We ran DFT-HSE06 on an added P atom (bonded to 2 Si at 2.24 to 2.25 Å with an angle of 109°; 0.8 Å into the Si from the interface) at a Si dangling bond (backed by two Si and one O) with P in place of the Si (charge -1; spin moment 1 μB; 0.8 Å into the Si from the interface) in a stack of Al2O3 on Si(001) (remark: one small model of the interface; includes a wider rearrangement of the stack) and found that its phosphorus partial atomic charge (IAO scheme, ground state) is -0.13 e.